formula & space group & system & functional & result \\
\hline
Ga2Pt2Rh(10-10) surface & P-3m1, trigonal & 10.7 Å film & r2SCAN & WF 4.7 eV \\
C3NbSi2 & Cm, monoclinic & nitrogen incorporated on the carbon sublattice (N(C)) (next to 2 Nb and 2 Si), 1 in 15 & HSE06 & electronic density of states near the Fermi level (within about 0.4 eV) 0.163 states/eV per atom \\